Formula & Symmetry & System & Theory & Remark & Result \\
\hline
hexagonal nickel dioxide & P6_3mc & (0001) in-plane biaxial strain of +0.75% & HSE06+D3 & - & frequency of the lowest Γ-point optical mode (negative values denote imaginary frequencies) 25.38 cm-1 \\
monoclinic Pb3SiCl2 & C2/m & - & HISS & - & mean atomic volume 30.3 A^3/atom \\
Cd2Zn2S3Se & Pm & - & r2SCAN+D4 & - & mean high-frequency relative permittivity 5.653; static refractive index n(0) averaged over directions 2.378 \\
β-Sn & I41/amd & -1.2% uniaxial strain along [100] & r²SCAN & - & density of electronic states g(E) within roughly 0.2 eV on either side of the Fermi level 0.437 states/eV per atom; mean Fermi speed 13.30 10⁵ m/s; direction-averaged Drude plasma frequency 9.066 eV; directionally averaged resistivity–mean free path product 8.713 10⁻¹⁶ Ω m²; applied uniaxial stress (σ > 0 for tension) -0.326 GPa \\
Ca3In2Al & P4/mmm & - & HSE06 & doubtful: it includes the strain energy of another functional's geometry & formation enthalpy -0.38 eV atom⁻¹ \\
monoclinic rhodium tribromide & C2/m & pressure: 4 GPa & r2SCAN+D3(BJ) & without LO-TO splitting & highest-frequency Γ mode without LO–TO splitting 266 cm-1 \\
cubic BaLaPt4 & F-43m & lattice parameters set to CaLaPt4 values & PBEsol & - & electron-phonon mass enhancement parameter λ 0.626; electronic mean free path ℓ at room temperature 4.492 nm \\
tetragonal RbKMgH4 & I4mm & pressure: 20 GPa & r²SCAN & without LO-TO splitting & highest-frequency Γ mode without LO–TO splitting 1810 cm-1 \\
monoclinic KRb3AuICl2 & Pm & - & r²SCAN & - & formation enthalpy -1.62 eV atom⁻¹ \\
cubic Fr2RbBiF6 & Fm-3m & - & PBEsol & - & ν_VRH 0.374 \\
monoclinic Ga4AlAs3N2 & C2 & - & HSE06 & - & directionally averaged hole effective mass (harmonic mean) 0.817 m_0 \\
Cu3Al2 & I4/mmm & on the lattice of Pd3Al2 & HSE06 & - & density of electronic states g(E) within roughly 0.2 eV on either side of the Fermi level 0.156 states/eV per atom \\
rhombohedral ScInAl2N4 & R-3m & pressure: 7.5 GPa & HSE06 & - & calculated lowest direct bandgap 3.630 eV \\
orthorhombic Ni5Sn & Cmmm & - & PET-OMat-S (machine-learned potential) & - & formation enthalpy -0.08 eV atom⁻¹ \\
BaBiO3 & R3 & - & LDA & - & calculated lowest direct bandgap 1.920 eV \\
orthorhombic SnSiC & Imm2 & lattice parameters set to GeSiC values & HSE06 & - & frequency of the lowest Γ-point optical mode (negative values denote imaginary frequencies) 46.82 cm-1 \\
orthorhombic MoCoRh5Pb & Pmmm & - & LDA & - & mean atomic volume 14.0 A^3/atom \\
tetragonal BeZn3S4 & I-42m & - & PBEsol & - & directionally averaged hole effective mass (harmonic mean) 0.419 m_0; Hill-averaged shear modulus GH 40.67 GPa; isotropic Young's modulus in the Voigt–Reuss–Hill (VRH) scheme 104.9 GPa; elastic stiffness coefficient c11 118.3 GPa; elastic stiffness coefficient c12 65.76 GPa \\
rhombohedral Sc3In3GaN7 & R3m & - & r2SCAN0 & - & calculated band gap 3.17 eV \\
ε-Hf3N2 & - & pressure: 4.5 GPa & PET-MAD-S 1.6 (machine-learned potential) & - & mean atomic volume 13.5 A^3/atom \\
Ag4SnSb & P4/mmm & +1.5% biaxial strain in the (110) plane & r²SCAN & - & strain component in the direction normal to (110) -2.122 % \\
BaAl2SiSe6 & P1 & +2.4% biaxial strain in the (010) plane & GW (G₀W₀@HSE06) & - & calculated lowest direct bandgap 4.198 eV \\
BaRh3Ge2 & P6/mmm & - & SevenNet-0 (machine-learned potential) & - & frequency of the lowest Γ-point optical mode (negative values denote imaginary frequencies) 45.50 cm-1 \\
Ag2CdTiS2Te2 & Fmm2 & - & PET-OMat-S (machine-learned potential) & - & formation enthalpy -0.49 eV atom⁻¹ \\
monoclinic Li2ZnSnS2Se2 & C2 & - & TASK & - & average electron effective mass 0.34 m_0 \\
Ag5In & P2/m & - & PBEsol & - & highest zone-center phonon frequency of the computed cell 170.7 cm-1 \\
Y4As3Sb & Cmmm & - & HSE06 & - & frequency of the lowest Γ-point optical mode (negative values denote imaginary frequencies) 84.63 cm-1 \\
CdSnPAs & I212121 & - & HISS & - & calculated band gap 1.16 eV \\
rhombohedral YSbO3 & R3m & - & LAK & - & average electron effective mass 0.65 m_0 \\
orthorhombic Ta2NbCN2 & Ama2 & - & HSE06 & - & calculated band gap 0.00 eV \\
monoclinic BaNbP2O8 & C2/m & +0.75% [100] uniaxial strain & LDA & doubtful: a missing or small moment may come from starting with too little spin, or none & density of electronic states g(E) within roughly 0.4 eV on either side of the Fermi level 0.532 states/eV per atom \\
tetragonal Mo3Au2 & I4/mmm & - & HSE06 & - & elastic stiffness coefficient c33 288.9 GPa; elastic stiffness coefficient c44 99.83 GPa; ν_VRH 0.320; polycrystalline P-wave velocity 4.621 km/s; S-wave velocity of the polycrystalline material 2.375 km/s; θD from elastic constants 312.0 K \\